Calculated properties

Crystal, Space group, Theory, Result
CaOs2Si2, I4/mmm, r2SCAN meta-GGA, current spin polarization (I_maj − I_min)/(I_maj + I_min) 0.0 %
Na₆SnSb, "P6̄m2, No. 187", r2SCAN meta-GGA, current spin polarization (I_maj − I_min)/(I_maj + I_min) -43 %; minimum directional plasma frequency 0.39 eV; plasma frequency maximized over polarization directions 2.21 eV; resistivity–mean free path product 55.2 10⁻¹⁶ Ω m²; minimum ρλ over the transport axes 37.7 10⁻¹⁶ Ω m²; ρλ figure of merit along the least favorable axis 804.6 10⁻¹⁶ Ω m²
Nd5Sb3, P63/mcm, r²SCAN+rVV10, current spin polarization (I_maj − I_min)/(I_maj + I_min) 0.0 %; r.m.s. velocity on the Fermi surface 3.25 10⁵ m/s; minimum directional plasma frequency 2.13 eV; resistivity–mean free path product 22.3 10⁻¹⁶ Ω m²; minimum ρλ over the transport axes 12.9 10⁻¹⁶ Ω m²; ρλ figure of merit along the least favorable axis 35.2 10⁻¹⁶ Ω m²
CsPt₄Ge₃, "P4/mmm, No. 123", r²SCAN+rVV10, current spin polarization (I_maj − I_min)/(I_maj + I_min) 0.0 %; r.m.s. velocity on the Fermi surface 4.72 10⁵ m/s; minimum directional plasma frequency 2.25 eV; resistivity–mean free path product 20.7 10⁻¹⁶ Ω m²; minimum ρλ over the transport axes 16.9 10⁻¹⁶ Ω m²; ρλ figure of merit along the least favorable axis 38.4 10⁻¹⁶ Ω m²
PaWBeB, "P2₁2₁2₁, No. 19", r2SCAN meta-GGA, current spin polarization (I_maj − I_min)/(I_maj + I_min) 0.0 %; minimum directional plasma frequency 1.94 eV; plasma frequency maximized over polarization directions 2.08 eV; resistivity–mean free path product 23.6 10⁻¹⁶ Ω m²; minimum ρλ over the transport axes 22.1 10⁻¹⁶ Ω m²; ρλ figure of merit along the least favorable axis 25.1 10⁻¹⁶ Ω m²
Nb₂BAs, "P6₃/mmc, No. 194", r2SCAN meta-GGA, current spin polarization (I_maj − I_min)/(I_maj + I_min) 0.0 %
Ca3Rh2Ge3, Cmcm, r2SCAN meta-GGA, current spin polarization (I_maj − I_min)/(I_maj + I_min) 0.0 %; minimum directional plasma frequency 1.90 eV; plasma frequency maximized over polarization directions 4.08 eV; resistivity–mean free path product 25.2 10⁻¹⁶ Ω m²; minimum ρλ over the transport axes 12.3 10⁻¹⁶ Ω m²; ρλ figure of merit along the least favorable axis 54.6 10⁻¹⁶ Ω m²
TaNi₂TeSe, "Pnma, No. 62", r²SCAN+rVV10, current spin polarization (I_maj − I_min)/(I_maj + I_min) 0.0 %; r.m.s. velocity on the Fermi surface 3.22 10⁵ m/s; minimum directional plasma frequency 0.57 eV; resistivity–mean free path product 21.7 10⁻¹⁶ Ω m²; minimum ρλ over the transport axes 14.3 10⁻¹⁶ Ω m²; ρλ figure of merit along the least favorable axis 376.1 10⁻¹⁶ Ω m²
TaNi3, P21/m, r2SCAN meta-GGA, current spin polarization (I_maj − I_min)/(I_maj + I_min) 0.0 %; minimum directional plasma frequency 2.11 eV; plasma frequency maximized over polarization directions 3.40 eV; resistivity–mean free path product 20.9 10⁻¹⁶ Ω m²; minimum ρλ over the transport axes 13.9 10⁻¹⁶ Ω m²; ρλ figure of merit along the least favorable axis 35.1 10⁻¹⁶ Ω m²
Chevrel phase InMo6Se8, R-3, r2SCAN meta-GGA, current spin polarization (I_maj − I_min)/(I_maj + I_min) 0.0 %; minimum directional plasma frequency 1.36 eV; plasma frequency maximized over polarization directions 1.50 eV; resistivity–mean free path product 43.5 10⁻¹⁶ Ω m²; minimum ρλ over the transport axes 40.3 10⁻¹⁶ Ω m²; ρλ figure of merit along the least favorable axis 45.3 10⁻¹⁶ Ω m²
Ta6NbAl, Pmm2, r2SCAN meta-GGA, current spin polarization (I_maj − I_min)/(I_maj + I_min) 0.0 %; minimum directional plasma frequency 2.69 eV; plasma frequency maximized over polarization directions 2.80 eV; resistivity–mean free path product 19.4 10⁻¹⁶ Ω m²; minimum ρλ over the transport axes 19.0 10⁻¹⁶ Ω m²; ρλ figure of merit along the least favorable axis 19.9 10⁻¹⁶ Ω m²
HfCu₂Si₂, "I4/mmm, No. 139", r2SCAN meta-GGA, current spin polarization (I_maj − I_min)/(I_maj + I_min) 0.0 %
Mn₃CuAg, "P4/nmm, No. 129", r2SCAN meta-GGA, current spin polarization (I_maj − I_min)/(I_maj + I_min) 0.0 %; minimum directional plasma frequency 2.34 eV; plasma frequency maximized over polarization directions 4.53 eV; resistivity–mean free path product 14.5 10⁻¹⁶ Ω m²; minimum ρλ over the transport axes 11.3 10⁻¹⁶ Ω m²; ρλ figure of merit along the least favorable axis 33.0 10⁻¹⁶ Ω m²
CaLa₃Zn₄Te₂, "R3̄m, No. 166", r2SCAN meta-GGA, current spin polarization (I_maj − I_min)/(I_maj + I_min) 10 %; minimum directional plasma frequency 0.99 eV; plasma frequency maximized over polarization directions 1.87 eV; resistivity–mean free path product 60.3 10⁻¹⁶ Ω m²; minimum ρλ over the transport axes 47.6 10⁻¹⁶ Ω m²; ρλ figure of merit along the least favorable axis 129.1 10⁻¹⁶ Ω m²
Ca₂Pd₂Si, "Fdd2, No. 43", r2SCAN meta-GGA, current spin polarization (I_maj − I_min)/(I_maj + I_min) 0.0 %; minimum directional plasma frequency 1.21 eV; plasma frequency maximized over polarization directions 2.50 eV; resistivity–mean free path product 48.1 10⁻¹⁶ Ω m²; minimum ρλ over the transport axes 33.9 10⁻¹⁶ Ω m²; ρλ figure of merit along the least favorable axis 101.7 10⁻¹⁶ Ω m²
Fe₂MnGa, "P4/mmm, No. 123", r2SCAN meta-GGA, current spin polarization (I_maj − I_min)/(I_maj + I_min) 13 %; minimum directional plasma frequency 3.15 eV; plasma frequency maximized over polarization directions 3.68 eV; resistivity–mean free path product 15.3 10⁻¹⁶ Ω m²; minimum ρλ over the transport axes 14.8 10⁻¹⁶ Ω m²; ρλ figure of merit along the least favorable axis 16.3 10⁻¹⁶ Ω m²